First-principles data

| Formula | Case | Functional | Remark | Equilibrium trap charge state with the Fermi level at E_v of GaAs [e] | Equilibrium charge state with E_F at the conduction band edge of GaAs [e] |
|---|---|---|---|---|---|
| an As vacancy near the interface of Al2O3 on Ga-terminated GaAs(001) | 7.6 Å into the GaAs from interface 1, the upper cation-terminated (001) face of GaAs against Al2O3, at a site bonded to 4 Ga | HISS | one site in one model; shallow levels aren't counted; the defect moves or rebonds away from this site | 3 | -3 |